* Sn2Ge3Se5 in C2/m, monoclinic: PBEsol shortest Sn nearest-neighbour distance 2.861 angstrom, longest Sn–neighbour distance in the first coordination sphere 2.962 angstrom
* lead tetrafluoride in I4/mmm, tetragonal: LDA calculated E_g^dir 2.118 eV
* zirconium germanate in P2_1, monoclinic: PBE lowest optical-branch frequency at the BZ center (negative for an imaginary mode) 102.0 1/cm, average electronic part of the relative permittivity 5.214, mean long-wavelength refractive index 2.284
* In2Al5AsSb4P2 in Cm, monoclinic, uniaxial strain ε = -1% along [100]: MACE-MPA-0 (machine-learned potential) volume 27.3 A^3/atom
* AuCrTe2 in P-3m1, trigonal: PBE net magnetization 0.80 μ_B/atom
* Ge2HfN4 in Pm, monoclinic, +4.5% biaxial strain in (010), no Poisson relaxation: PBE calculated band gap 0.90 eV
* CdZnSe2 in P3m1, trigonal: PBE Debye temperature derived from elastic moduli 213.2 K
* Pb2SbNbO6 in Amm2, +1.2% biaxial strain in the (001) plane: HSE06@PBE calculated band gap 1.18 eV